Calculations on a neutral S vacancy (next to 6 Zr) in HfZrCS (P-6m2) (32-atom cell, from the pure elements) with MS-PBEl (remark: doubtful: it includes the strain energy of another functional's geometry) yield a defect formation energy of 4.0 eV.

Calculations on a neutral missing yttrium atom in YSc$_2$In$_3$N$_6$ (P4/mmm, No. 123) (48-atom host supercell) with BLYP yield a theoretical largest E$_g$ near the Fermi energy of 0.772 eV and a theoretical HOMO-LUMO energy gap ΔE$_{HL}$ of 0.000 eV.

Calculations on TiCu2 (Cmcm) with GGA-PBEsol yield a density of electronic states g(E) within roughly 0.4 eV on either side of the Fermi level of 0.590 states/eV per atom.

Calculations on a neutral missing barium atom (9-fold site) in Ba$_3$Ti$_4$O$_9$ (R-3m, No. 166) (32-atom host supercell) with r²SCAN-L yield a density of electronic states g(E) within roughly 0.4 eV on either side of the Fermi level of 0.318 states/eV per atom, a spin polarization near the Fermi level of 64.45 %, a M$_{tot}$ per cell of 5.908 μ_B and a maximum local spin moment of 0.792 μ_B.

With vdW-DF-cx, we obtain for LaPt$_2$ZnSi (P4/nmm, No. 129) a density of electronic states g(E) within roughly 0.4 eV on either side of the Fermi level of 0.685 states/eV per atom.

Calculations on Nb$_2$Cu (I4/mcm, No. 140) with r²SCAN yield a density of electronic states g(E) within roughly 0.2 eV on either side of the Fermi level of 0.818 states/eV per atom.

With HSE, we obtain for a (100)-oriented BaCaSi surface (Pnma, No. 62) (8.4 Å thick film) a WF of 3.6 eV.

Calculations on a (010)-oriented β-RbSiH$_3$ surface (13.4 Å thick film) with r²SCAN yield an E$_{vac}$ − E$_{CBM}$ of 1.5 eV.

With HSE, we obtain for a (110) film of Zr$_3$RuO (~9 Å thick, indexed on the ordered crystal's axes, outermost Zr replaced by Sn) a WF of 4.3 eV.

Calculations on a neutral mercury-on-tellurium antisite (next to 1 Cd and 3 Hg) in CdHgSeTe (P3m1, No. 156) (32-atom host supercell) with LDA yield a theoretical HOMO-LUMO energy gap ΔE$_{HL}$ of 0.094 eV.

Calculations on the (110) surface of Pd4SiP (I41/amd) (4.0 Å film) with GGA-PBEsol yield a density of electronic states g(E) within roughly 0.2 eV on either side of the Fermi level of 0.517 states/eV per atom.

Calculations on a (10-11)-oriented YFe$_6$Si$_6$ surface (P6/mmm, No. 191) (3.7 Å thick film) with GGA-PBEsol yield a WF of 4.7 eV.

With r²SCAN, we obtain for a (110)-oriented Ni$_3$Cu$_7$ surface (C2/m, No. 12) (10.2 Å thick film) a density of electronic states g(E) within roughly 0.2 eV on either side of the Fermi level of 0.701 states/eV per atom.

With HSE12s+SOC, we obtain for a (110)-oriented L21 Ni$_2$CuSb surface (6.3 Å thick film) a WF of 4.6 eV.

With r²SCAN, we obtain for a lutetium-for-gadolinium substitution in RbGd$_2$CuS$_4$ (Cmcm, No. 63) (x_Lu = 25%) a M$_{tot}$ per cell of 21 μ_B and a maximum local spin moment of 6.989 μ_B.

Calculations on a silicon-for-antimony substitution (site 1 of 2) in Ga$_7$As$_5$Sb$_2$ (Cm, No. 8) (site fraction 1/6) with LDA (remark: doubtful: it includes the strain energy of another functional's geometry) yield a ΔE$_{sub}$ of 0.4 eV.

With r²SCAN+D3(BJ), we obtain for OsHCl$_6$ (C2/m, No. 12) (remark: doubtful) an average electron effective mass of 1.52 mₑ.

Calculations on a sheet of MnS$_2$ (P-3m1, No. 164) (1 layer thick) with PBEsol+DMFT yield a maximum PM-phase persistent d-shell moment of 2.943 μ_B and a max. d-shell μ$_{inst}$ of 3.209 μ_B.

Calculations on 6H-BaRuO3 (P63/mmc) with LDA yield a density of electronic states g(E) within roughly 0.4 eV on either side of the Fermi level of 0.667 states/eV per atom.

With HSE, we obtain for Cs$_2$NiH$_4$ (I4/mmm, No. 139) a theoretical lowest direct band-gap energy E$_{dir}$ of 2.908 eV.

Calculations on a (010)-oriented Be$_2$HgZnSe$_4$ surface (Cm, No. 8) (9.7 Å thick film) with HISS+SOC yield a theoretical lowest direct band-gap energy E$_{dir}$ of 2.915 eV.

Calculations on a neutral missing lead atom in Sr$_4$PbO$_5$ (I4, No. 79) (40-atom host supercell) with GGA-PBEsol yield a theoretical HOMO-LUMO energy gap ΔE$_{HL}$ of 0.912 eV.

With r²SCAN, we obtain for Mg5Rh6Cu (Immm) a ΔH$_f$ of -0.4 eV atom⁻¹.

With MS-PBEl, we obtain for LiRuO3 (R3c) a theoretical electronic band gap of 0.0 eV.

Calculations on a (10-10) film of YCuPb (approximately 8 Å thick, with Au on the outermost Cu sites) with HSE (remark: doubtful) yield a density of electronic states g(E) within roughly 0.2 eV on either side of the Fermi level of 0.434 states/eV per atom.

Calculations on a mercury-for-gallium substitution in Y$_2$Zn$_4$GaAl$_3$ (P-4m2, No. 115) (site fraction 1/4) with r²SCAN yield a density of electronic states g(E) within roughly 0.4 eV on either side of the Fermi level of 0.251 states/eV per atom.

With PBEsol+DMFT, we obtain for a chromium-for-vanadium substitution in Sr$_3$HfV$_2$O$_9$ (P-3m1, No. 164) (site fraction 1/4) a maximum PM-phase persistent d-shell moment of 2.859 μ_B and a max. d-shell μ$_{inst}$ of 3.039 μ_B.

Calculations on a sheet of InBiS (C2/m) (5 layers) with HSE06+D3 yield an E$_{vac}$ − E$_{CBM}$ of 3.8 eV.

With HSE, we obtain for a zinc-for-silver substitution in SrAgAl$_6$ (P4/mmm, No. 123) (site fraction 1/4) a density of electronic states g(E) within roughly 0.4 eV on either side of the Fermi level of 0.239 states/eV per atom.

Calculations on a (110)-oriented MgSc$_2$Ni surface (P4/mmm, No. 123) (9.0 Å thick film) with HSE12s yield a density of electronic states g(E) within roughly 0.2 eV on either side of the Fermi level of 0.772 states/eV per atom.

With r²SCAN+rVV10, we obtain for a bromine-for-tellurium substitution (site 2 of 2) in Cd$_5$ZnS$_4$Te$_2$ (P3m1, No. 156) (site fraction 1/8) a theoretical largest E$_g$ near the Fermi energy of 0.459 eV and a theoretical HOMO-LUMO energy gap ΔE$_{HL}$ of 0.000 eV.

Calculations on the (100) surface of ZnO (Pnma) (14.2 Å film) with HSE yield an E$_{vac}$ − E$_{CBM}$ of 4.1 eV. Experimentally, ZnO (P63mc) has an electron affinity of 4.5 eV.